Calculated properties

BLYP run on tetragonal Au1 Cu1 Hf2 Zr8 (space group I4/mmm, no. 139) finished: average DOS within approximately ±0.4 eV of the Fermi level = 1.156 states/eV per atom
TM run on orthorhombic C1 Hf1 Mo1 N2 Zr1 (space group Cmcm, no. 63) finished: average DOS within approximately ±0.4 eV of the Fermi level = 0.541 states/eV per atom
DD-r2SCANH run on monoclinic Ag1 K1 O2 (space group C2/c, no. 15), +1.5% isotropic strain within the (001) plane finished: computed minimum direct energy gap = 4.351 eV
GGA-PBEsol run on orthorhombic Ag1 Au1 Ca1 Ge1 Si1 (space group C2221, no. 20) finished: enthalpy of formation = -0.4 eV per atom